Computed values

Calculations on tetragonal LaYCd6 (P4/mmm, No. 123) with vdW-DF-cx yield a density of states N(E) averaged over approximately E_F ± 0.4 eV of 0.392 states/eV per atom.